DFT results

* BaGa$_2$Te$_4$ (space group Cccm, No. 66): r2SCAN+rVV10 magnetic moment per atom 0.00 μB per atom
* NaPtAs (space group P2$_1$/c, No. 14): DFT-r2SCAN magnetic moment per atom 0.00 μB per atom
* Ge$_2$ClF$_3$ (space group C222$_1$, No. 20): r2SCAN+rVV10 magnetic moment per atom 0.00 μB per atom
* caesium hydride (space group Cmcm, No. 63): r2SCAN+rVV10 magnetic moment per atom 0.00 μB per atom
* FrLi(N$_3$)$_2$ (space group I-42d, No. 122): r2SCAN+rVV10 magnetic moment per atom 0.00 μB per atom
* HfMnB$_4$ (space group Cmmm, No. 65): DFT-PBE magnetic moment per atom 0.00 μB per atom
* CaFeAgAs$_2$ (space group P2$_1$/c, No. 14): DFT-r2SCAN magnetic moment per atom 0.00 μB per atom
* behoite (beryllium dihydroxide): r2SCAN+D3 magnetic moment per atom 0.00 μB per atom
* LiSi$_2$P$_3$ (space group Imm2, No. 44): HSE06+D3 magnetic moment per atom 0.00 μB per atom
* lithium metaaluminate (space group P3m1, No. 156): DFT-r2SCAN magnetic moment per atom 0.00 μB per atom
* HgZn(SeCN)$_4$ (space group I-4, No. 82): DFT-r2SCAN magnetic moment per atom 0.00 μB per atom
* MgTeCl$_6$ (space group R3, No. 146): r2SCAN+rVV10 magnetic moment per atom 0.00 μB per atom